Calculated properties

Compound, Symmetry, System, Method, Remark, A_dip(¹⁸¹Ta) (A∥ = A_iso + 2A_dip) [MHz]
baddeleyite (zirconium dioxide), -, "calcium-tantalum pair (Ca_Zr–Ta_Zr), charge 0, spin 1/2, about C1 symmetry, nucleus: Ta with 7 O at 1.85 to 2.27 Å, part of the defect, 4.4 Å from the atom with the most spin", DFT-HSE06, transition-metal guests' couplings missed their lab check; this charge is never the stable one; the isotropic part lacks core polarization; in a test radical the isotropic part was over 25% off the all-electron value, -0.09
alpha-Al2O3, R-3c, "Ta on Al's site, charge +1, spin 1/2, about C1 symmetry, nucleus: Ta with 6 O at 1.91 to 2.09 Å, part of the defect and with the most spin", PBEsol on HSE06 geometries, "transition-metal guests' couplings missed their lab check; the orbital term is left out, and may be large; the isotropic part lacks core polarization", -87.6
monoclinic HfO2, P21/c, "Ta on Hf's site next to interstitial N, charge -3, spin 1/2, about C1 symmetry, nucleus: Ta with 6 O at 1.98 to 2.33 Å and 1 N at 2.10 Å, part of the defect and with the most spin", DFT-HSE06, "transition-metal guests' couplings missed their lab check; the orbital term is left out, and may be large; the isotropic part lacks core polarization; in a test radical the isotropic part was over 25% off the all-electron value", 54.0